Calculated properties

* La2Ni4PtSb3 (lanthanum nickel platinum antimonide) in P-4m2, no. 115: r²SCAN imaginary dielectric function ε_2 (interband only) at 0.5 eV 44, imaginary dielectric function ε_2 (interband only) at 0.75 eV 27, imaginary dielectric function ε_2 (interband only) at 1 eV 29, imaginary dielectric function ε_2 (interband only) at 1.25 eV 27, imaginary dielectric function ε_2 (interband only) at 1.5 eV 20, imaginary dielectric function ε_2 (interband only) at 2 eV 14
* Co3SnN (cobalt tin nitride) in Fd-3m, no. 227: r²SCAN imaginary dielectric function ε_2 (interband only) at 3 eV 16, imaginary dielectric function ε_2 (interband only) at 5 eV 9.0
* Ni-Zn-Ga compound Ni2ZnGa2 in P-3m1, no. 164: r²SCAN imaginary dielectric function ε_2 (interband only) at 0.5 eV 33, imaginary dielectric function ε_2 (interband only) at 0.75 eV 22, imaginary dielectric function ε_2 (interband only) at 1 eV 13, imaginary dielectric function ε_2 (interband only) at 1.25 eV 16, imaginary dielectric function ε_2 (interband only) at 1.5 eV 16, imaginary dielectric function ε_2 (interband only) at 2 eV 9.3
* Ca-La-Bi compound CaLa2Bi9 in P4/mmm, no. 123: r²SCAN+rVV10 imaginary dielectric function ε_2 (interband only) at 0.5 eV 76, imaginary dielectric function ε_2 (interband only) at 0.75 eV 47, imaginary dielectric function ε_2 (interband only) at 1 eV 40, imaginary dielectric function ε_2 (interband only) at 1.25 eV 38, imaginary dielectric function ε_2 (interband only) at 1.5 eV 35, imaginary dielectric function ε_2 (interband only) at 2 eV 22
* Hf5Zr2N2 (hafnium zirconium nitride) in C2/m, no. 12: r²SCAN imaginary dielectric function ε_2 (interband only) at 0.5 eV 76, imaginary dielectric function ε_2 (interband only) at 0.75 eV 45, imaginary dielectric function ε_2 (interband only) at 1 eV 30, imaginary dielectric function ε_2 (interband only) at 1.25 eV 26, imaginary dielectric function ε_2 (interband only) at 1.5 eV 23, imaginary dielectric function ε_2 (interband only) at 2 eV 20
* Zr2Nb3Ru in P63/mmc: r²SCAN imaginary dielectric function ε_2 (interband only) at 3 eV 21, imaginary dielectric function ε_2 (interband only) at 5 eV 13
* BiNi2Te3 (bismuth nickel telluride) in P-3m1, no. 164: r²SCAN+rVV10 imaginary dielectric function ε_2 (interband only) at 3 eV 10, imaginary dielectric function ε_2 (interband only) at 5 eV 5.9
* Pd8Sn2Bi in C2/m: r²SCAN imaginary dielectric function ε_2 (interband only) at 3 eV 10, imaginary dielectric function ε_2 (interband only) at 5 eV 6.6
* La2NiBeI (lanthanum nickel beryllium iodide) in P-6m2, no. 187: r²SCAN+rVV10 imaginary dielectric function ε_2 (interband only) at 0.5 eV 22, imaginary dielectric function ε_2 (interband only) at 0.75 eV 35, imaginary dielectric function ε_2 (interband only) at 1 eV 37, imaginary dielectric function ε_2 (interband only) at 1.25 eV 24, imaginary dielectric function ε_2 (interband only) at 1.5 eV 19, imaginary dielectric function ε_2 (interband only) at 2 eV 12
* L10 NiPt: r²SCAN imaginary dielectric function ε_2 (interband only) at 0.5 eV 61, imaginary dielectric function ε_2 (interband only) at 0.75 eV 51, imaginary dielectric function ε_2 (interband only) at 1 eV 40, imaginary dielectric function ε_2 (interband only) at 1.25 eV 32, imaginary dielectric function ε_2 (interband only) at 1.5 eV 33, imaginary dielectric function ε_2 (interband only) at 2 eV 21
* Ba5Ge2Si in I4/mcm, no. 140: r²SCAN imaginary dielectric function ε_2 (interband only) at 0.5 eV 7.8, imaginary dielectric function ε_2 (interband only) at 0.75 eV 11, imaginary dielectric function ε_2 (interband only) at 1 eV 15, imaginary dielectric function ε_2 (interband only) at 1.25 eV 12, imaginary dielectric function ε_2 (interband only) at 1.5 eV 13, imaginary dielectric function ε_2 (interband only) at 2 eV 15
* Co2RhSe6 (cobalt rhodium selenide) in C2/m, no. 12: r²SCAN imaginary dielectric function ε_2 (interband only) at 3 eV 17, imaginary dielectric function ε_2 (interband only) at 5 eV 6.5
* Mg12RhIn3 in P4/mmm: r²SCAN imaginary dielectric function ε_2 (interband only) at 0.5 eV 111, imaginary dielectric function ε_2 (interband only) at 0.75 eV 54, imaginary dielectric function ε_2 (interband only) at 1 eV 47, imaginary dielectric function ε_2 (interband only) at 1.25 eV 41, imaginary dielectric function ε_2 (interband only) at 1.5 eV 33, imaginary dielectric function ε_2 (interband only) at 2 eV 16
* Ca-Mg-Ni compound Ca5MgNi4 in C2/m, no. 12: r²SCAN imaginary dielectric function ε_2 (interband only) at 3 eV 6.9, imaginary dielectric function ε_2 (interband only) at 5 eV 2.8
* Ta-Co-Au compound TaCo4Au in F-43m, no. 216: r²SCAN imaginary dielectric function ε_2 (interband only) at 3 eV 18, imaginary dielectric function ε_2 (interband only) at 5 eV 9.2
* Sr-Pd-Al compound Sr3Pd3Al8 in Immm, no. 71: r²SCAN imaginary dielectric function ε_2 (interband only) at 3 eV 12, imaginary dielectric function ε_2 (interband only) at 5 eV 4.7